First-principles data

We ran HSE on La4SnS3 (space group I4/mmm) and found that its DOS within ~0.4 eV of EF is 0.346 states/eV per atom, its polycrystalline shear modulus in the Voigt-Reuss-Hill approximation is 40.67 GPa, its Hill Young's modulus EH is 102.3 GPa, its C11 is 165.2 GPa, its C12 is 19.53 GPa and its C13 is 21.10 GPa.